Within B2GP-PLYP-D3(BJ)//ωB97X-D3(BJ), the gas-phase dissociative electron attachment e⁻ + MoO2MeCl → Mo(O)MeCl⁻ + O (remark: not checked against measurements) is found to have a thermodynamic threshold energy at 0 K of 5.18 eV.

MoCl5 adsorbed on a full inhibitor layer of N,N-dimethylaniline (bound by PhNMe2 → C8H10N* + ½ H2; 2.0 per nm²), less one molecule per cell, on Mo(110) (clean surface) (lateral cell area 1.54 nm², under 10 Pa of gas) was studied in transition-state theory on rev-vdW-DF2//r2SCAN+rVV10 (remark: not checked against measurements; with estimated vibrations), where its log10 θ_mol,eq (fractional, non-reactive) at 400 °C equals 0.0.